Simulation summary

| Crystal | Space group | Method | Site-resolved spin magnetic moment of Yb [Bohr magnetons] |
|---|---|---|---|
| YbKSiS4 | P2_1 | rev-vdW-DF2 | 0.55 |
| YbVO4 | I41/amd | HSE06 | 0.99 |